Simulation summary

We ran r²SCAN+rVV10 on AcHICl (space group No. 160) and found that its rms displacement at 298 K (Ac, c) is 0.148 Å, its rms displacement at 298 K (Ac, perpendicular to c) is 0.085 Å, its rms displacement at 298 K (H, c) is 0.206 Å, its rms displacement at 298 K (H, perpendicular to c) is 0.148 Å, its rms displacement at 298 K (I, c) is 0.133 Å and its rms displacement at 298 K (I, perpendicular to c) is 0.128 Å. When Ba$_4$KSb$_3$O (space group No. 140) is calculated with r²SCAN+rVV10, the rms displacement at 298 K (K, c) is 0.236 Å, the rms displacement at 298 K (K, perpendicular to c) is 0.126 Å, the rms displacement at 298 K (Ba, c) is 0.110 Å, the rms displacement at 298 K (Ba, perpendicular to c) is 0.116 Å, the rms displacement at 298 K (Sb, c) is 0.119 Å and the rms displacement at 298 K (Sb, perpendicular to c) is 0.109 Å. When CuScSnS4 (space group Imma) is calculated with r2SCAN meta-GGA, the rms displacement at 298 K (Sn, a) is 0.097 Å, the rms displacement at 298 K (Sn, b) is 0.084 Å, the rms displacement at 298 K (Sn, c) is 0.091 Å, the rms displacement at 298 K (S, a) is 0.089 Å, the rms displacement at 298 K (S, b) is 0.086 Å and the rms displacement at 298 K (S, c) is 0.090 Å. We ran r2SCAN meta-GGA on weberite Sr$_2$Sb$_2$O$_7$ and found that its rms displacement at 298 K (Sr, a) is 0.072 Å, its rms displacement at 298 K (Sr, b) is 0.084 Å, its rms displacement at 298 K (Sr, c) is 0.102 Å, its rms displacement at 298 K (Sb, a) is 0.051 Å, its rms displacement at 298 K (Sb, b) is 0.052 Å and its rms displacement at 298 K (Sb, c) is 0.053 Å.